TaVCr in #74; r2SCAN meta-GGA; mean atomic volume 14.3 Å³ per atom
Pt3In2Sn in P6/mmm; r2SCAN meta-GGA; mean atomic volume 20.6 Å³ per atom
TiV in Pm-3m; r2SCAN meta-GGA; mean atomic volume 16.2 Å³ per atom
Mo2Ni3P in #194; r2SCAN meta-GGA; mean atomic volume 11.8 Å³ per atom
TaNiB in #189; r2SCAN meta-GGA; mean atomic volume 10.9 Å³ per atom
Ti4C3N in R-3m; r2SCAN meta-GGA; mean atomic volume 10.0 Å³ per atom
Ti2SnO in P63/mmc; r2SCAN meta-GGA; mean atomic volume 14.6 Å³ per atom
Tc4N in #12; r2SCAN meta-GGA; mean atomic volume 12.6 Å³ per atom
HfZrSi in #69; r2SCAN meta-GGA; mean atomic volume 18.9 Å³ per atom
V2Be3Si in #194; r2SCAN meta-GGA; mean atomic volume 10.1 Å³ per atom
K3Mo4O12 in #229; r2SCAN meta-GGA; mean atomic volume 12.3 Å³ per atom
MnFeB2 in #109; r2SCAN meta-GGA; mean atomic volume 8.2 Å³ per atom
B27 TiSi; r2SCAN meta-GGA; mean atomic volume 14.7 Å³ per atom
Zr2Ta2GaB6 in #156; r2SCAN meta-GGA; mean atomic volume 11.3 Å³ per atom
CaCo2O4 in #11; r2SCAN meta-GGA; mean atomic volume 10.7 Å³ per atom
PbHg4CdZn3Sn3O16 in #3; r2SCAN meta-GGA; mean atomic volume 13.6 Å³ per atom
Ta6CN2 in #149; r2SCAN+rVV10; mean atomic volume 13.3 Å³ per atom
i-MAX Lu2Mo4Ga3C3; r2SCAN meta-GGA; mean atomic volume 14.4 Å³ per atom
TiNi4IrAl2 in I4/mmm; r2SCAN meta-GGA; mean atomic volume 12.0 Å³ per atom
Cr3N2 in #139, treated as non-magnetic; r2SCAN+rVV10; mean atomic volume 8.7 Å³ per atom
Ge2Si2O7 in C2/c; r2SCAN meta-GGA; mean atomic volume 15.1 Å³ per atom
V5CuB6 in #59; r2SCAN meta-GGA; mean atomic volume 8.9 Å³ per atom
Zr3P in #62; DFT (PBEsol); mean atomic volume 19.2 Å³ per atom
Ti8Ga4N in #127; r2SCAN meta-GGA; mean atomic volume 15.1 Å³ per atom
Pb3Cd4Te5F4 in #115; r2SCAN+rVV10; mean atomic volume 26.9 Å³ per atom
Ni3ZnAl6 in #164; r2SCAN meta-GGA; mean atomic volume 14.1 Å³ per atom
LiCa2YHf3ZrO12 in P41; r2SCAN meta-GGA; mean atomic volume 12.5 Å³ per atom
MgAl2Te4 in #227; r2SCAN+rVV10; mean atomic volume 28.7 Å³ per atom
CoNi in Pbcm; r2SCAN meta-GGA; mean atomic volume 10.6 Å³ per atom
Fe6Be2N in #225; r2SCAN meta-GGA; mean atomic volume 10.5 Å³ per atom
ErIrB4 in #55; r2SCAN meta-GGA; mean atomic volume 10.1 Å³ per atom
LiPaN2 in #10; r2SCAN meta-GGA; mean atomic volume 14.8 Å³ per atom